DFT results

HSE06 hybrid DFT gives monoclinic Ga2AlTi6N3 (C2/m, no. 12) (ordered C2/m structure with 33% unlike-atom pairs) a theoretical VBM–CBM gap of 0.00 eV.
sX-LDA predicts that orthorhombic CdMg2CaTe3Se (Cmcm, no. 63) (remark: doubtful: it includes the strain energy of another functional's geometry) has an energy relative to the Immm ordering of 0.488 meV per atom.
r2SCAN meta-GGA predicts that orthorhombic Ni6Co2FeMn3 (Pmm2, no. 25) (remark: doubtful: it relaxed to a cell whose proportions differ from the given one's by over 8%) has a magnetic moment of 1.82 μB/atom.
rev-vdW-DF2 predicts that trigonal Hf3B2N (P-3m1, no. 164) (uniaxial strain ε = -1.2% along [0001]) has a theoretical VBM–CBM gap of 0.00 eV.
r2SCAN meta-GGA predicts that SrGa2P2 (P63/mmc) (on the lattice of SrAl2P2) has an average nearest-neighbour interatomic distance of 2.580 angstrom and an average distance from the Ga site to its 4 nearest neighbors of 2.460 angstrom.
r2SCAN meta-GGA gives rhombohedral NiCo3Zr2 (R-3m, no. 166) (ε_biax = +0.75% in the (10-10) plane) a lattice constant c of 11.89 angstrom, a density ρ of 8.536 g/cm^3, an average nearest-neighbour interatomic distance of 2.561 angstrom, a shortest center-to-vertex distance in the Zr coordination polyhedron of 2.832 angstrom, a longest Zr bond length in the first coordination shell of 2.990 angstrom and a strain along the (10-10) plane normal of -0.600 %.
GGA-PBEsol predicts that monoclinic Mo2W4Nb (Cm, no. 8) has a volume per atom of 15.8 Å3/atom.
PET-OMAD-S (machine-learned potential) predicts that triclinic Sn3Ge3SeS3Te2 (P1, no. 1) (ordered P1 structure with 38% unlike-atom pairs) has a formation energy per atom of -0.28 eV per atom.
rev-vdW-DF2 predicts that trigonal Sn2Hf2SSe7 (P3m1, no. 156) has a density ρ of 6.441 g/cm^3, an average nearest-neighbour interatomic distance of 2.681 angstrom, a unit-cell parameter a of 3.781 angstrom, a lattice constant c of 24.56 angstrom and an average distance from the Sn site to its 6 nearest neighbors of 2.717 angstrom.
HSE06 hybrid DFT gives hexagonal Hf2N2Se (P6_3/mmc, no. 194) a formation energy per atom of -1.87 eV per atom.
r2SCAN meta-GGA gives δ3-molybdenum mononitride (under 10 GPa pressure) a unit-cell parameter a of 5.685 angstrom, a lattice constant c of 5.613 angstrom, a density ρ of 9.300 g/cm^3, an average nearest-neighbour interatomic distance of 2.131 angstrom, a shortest center-to-vertex distance in the Mo coordination polyhedron of 2.118 angstrom and a longest Mo bond length in the first coordination shell of 2.201 angstrom. Experimentally, MoN (hexagonal) at ambient pressure has a density of 9.18 g/cm³ (theoretical density). Experimentally, MoN (hexagonal, N superlattice, P63mc) at ambient pressure has a = 5.725, c = 5.608 Å.
HSE06 hybrid DFT gives SrAg2SnS3Se (P1) (+1.5% uniaxial strain along [010], other dimensions held) (remark: doubtful: a control may not isolate what it is meant to, or may not be quite as described) an average nearest-neighbour interatomic distance of 2.528 angstrom, a shortest center-to-vertex distance in the Sr coordination polyhedron of 3.151 angstrom and a longest Sr bond length in the first coordination shell of 3.557 angstrom.
GGA-PBEsol predicts that tetragonal Ir6CrMo (P4/mmm, no. 123) has a magnetic moment of 0.23 μB/atom.
r2SCAN+rVV10 gives rhombohedral Si3H12AlN (R3m, no. 160) (remark: doubtful) a hole effective mass (harmonic mean over directions) of 2.394 m0.
DFT-LDA gives cubic GaRuMnNb (F-43m, no. 216) an orbital magnetic moment μ_L of the most magnetic species of 0.036 μB.
MACE-MPA-0 (machine-learned potential) predicts that Cs2KIrO6 (Fm-3m) has a v_L (polycrystal) of 3.160 km s⁻¹, a shear sound speed (polycrystalline) of 1.609 km s⁻¹ and an elastic-constant Debye temperature T_D of 200.5 K.
r2SCAN+D3(BJ) gives MoSe2 (P-3m1) a volume per atom of 20.3 Å3/atom.
GGA-PBEsol predicts that orthorhombic GaK2BSe4 (Ama2, no. 40) has a m_e* of 0.30 m0.
GGA-PBEsol predicts that monoclinic dibarium trisilicate (P2_1, no. 4) (ε_biax = +0.75% in the (001) plane) (remark: without LO-TO splitting) has a highest Γ-point phonon frequency of 1130 cm⁻¹.
r2SCAN meta-GGA gives hexagonal PbHgLa (P6_3mc, no. 186) a volume per atom of 29.2 Å3/atom.
MACE-MPA-0 (machine-learned potential) gives orthorhombic Ga4AuPdTi2 (Amm2, no. 38) (remark: doubtful: it relaxed to a cell whose proportions differ from the given one's by over 8%) a volume per atom of 16.3 Å3/atom.
DD-r2SCANH predicts that BaMg2Si2O7 (C2/c) (+2% uniaxial strain along [100], other dimensions held) has a theoretical VBM–CBM gap of 8.48 eV.
r2SCAN meta-GGA predicts that monoclinic Sn2Ni3Cu2 (Cm, no. 8) (+4.5% shear deformation between [100] and [010]) has an electronic DOS in a window of about ±0.2 eV centered on the Fermi energy of 0.608 states/eV per atom, a strain energy per atom of 2.319 meV per atom and a shear stress τ of 1.131 GPa.
r2SCAN-L predicts that orthorhombic indium monoxide (Immm, no. 71) has a m_e* of 0.13 m0.
PET-OMat-S (machine-learned potential) gives cubic tungsten dioxide (Fm-3m, no. 225) an isotropic shear modulus μ (Hill approximation) of 136.0 GPa, a modulus of elasticity (Hill average) of 346.2 GPa, a C11 of 482.1 GPa, a C12 of 139.9 GPa, a C44 of 116.6 GPa and a polycrystalline Poisson's ratio ν (Hill average) of 0.273.
DFT-LDA predicts that PuGe3 (P4/mmm) has an electronic DOS in a window of about ±0.4 eV centered on the Fermi energy of 1.243 states/eV per atom and a largest local spin magnetic moment μ_spin of 4.672 μB.
GGA-PBEsol predicts that monoclinic SnCd3SSe3 (Cm, no. 8) has an electronic DOS in a window of about ±0.2 eV centered on the Fermi energy of 0.104 states/eV per atom.
LC-ωPBE predicts that rhombohedral BiInAg2I6 (R3, no. 146) (lattice parameters set to K2InBiI6 values) has a theoretical VBM–CBM gap of 7.16 eV.
PET-MAD-S 1.6 (machine-learned potential) gives rhombohedral AlGaIn5Sb7 (R3m, no. 160) a volume per atom of 26.7 Å3/atom.
r2SCAN meta-GGA predicts that monoclinic CdLi2Te2 (P2_1/m, no. 11) (remark: doubtful) has a hole effective mass (harmonic mean over directions) of 0.492 m0.
HSE06 hybrid DFT predicts that HgPbS (P3m1) has a theoretical smallest direct gap of 1.510 eV.
rVV10 predicts that Rh5Co (P-3m1) has a lowest zone-center optical phonon frequency (negative if imaginary) of 68.66 cm⁻¹.